1. Na₂PbPa₂O₇ (space group No. 44): DFT (r2SCAN) mean electron mass 8.40 electron masses
2. Tl₄Nb₂S₁₁ (space group No. 2): r2SCAN+rVV10 mean electron mass 4.60 electron masses
3. LiAlS₂ (space group No. 33): DFT (r2SCAN) mean electron mass 0.93 electron masses
4. AgBiSe₂ (space group No. 164): r2SCAN+rVV10 mean electron mass 0.19 electron masses
5. Na₃Ac₂USe₆ (space group No. 12): r2SCAN+rVV10 mean electron mass 0.47 electron masses
6. CH₅NTeZn (space group No. 61): r2SCAN+rVV10 mean electron mass 0.48 electron masses
7. CsRbCdPb (space group P21/m): DFT (r2SCAN) mean electron mass 0.61 electron masses
8. C₁₅H₁₅ClN₄O₄ (space group No. 2): r2SCAN+rVV10 mean electron mass 26.00 electron masses
9. Ba₃SrCa₂Te₆ (space group No. 12): r2SCAN+rVV10 mean electron mass 0.38 electron masses
10. Ba2CrO4 (space group P21/c): r2SCAN+U mean electron mass 1.70 electron masses
11. NaLaTi₂O₆ (space group No. 31): DFT (r2SCAN) mean electron mass 0.91 electron masses
12. C₂HO₂Cl₃ (space group No. 14): r2SCAN+rVV10 mean electron mass 12.00 electron masses
13. CaLaGa₃OS₆ (space group No. 4): DFT (r2SCAN) mean electron mass 0.92 electron masses
14. Ba₅Y₈Zn₄O₂₁ (space group No. 87): DFT (r2SCAN) mean electron mass 2.40 electron masses
15. Co₂CrV₃(PO₄)₆ (space group No. 1): r2SCAN+U mean electron mass 22.00 electron masses
16. TlAgInCl6 (space group C2): r2SCAN+rVV10 mean electron mass 16.00 electron masses
17. MnC₅O₅I (space group No. 63): r2SCAN+U+rVV10 mean electron mass 2.60 electron masses
18. ReBr₄ (space group No. 12): r2SCAN+rVV10 mean electron mass 3.20 electron masses
19. KCdCoCl5 (space group C2/c): r2SCAN+U+rVV10 mean electron mass 8.30 electron masses
20. Sr₂PtZrO₆ (space group No. 225): DFT (r2SCAN) mean electron mass 0.45 electron masses
21. LaU₂O₇ (space group No. 11): r2SCAN+U mean electron mass 5.10 electron masses
22. CsIn₇S₉ (space group No. 59): r2SCAN+rVV10 mean electron mass 0.35 electron masses
23. Rb₃Bi(PO₄)₂ (space group No. 164): DFT (r2SCAN) mean electron mass 0.61 electron masses
24. Na₂CaBiH (space group No. 123): DFT (r2SCAN) mean electron mass 0.46 electron masses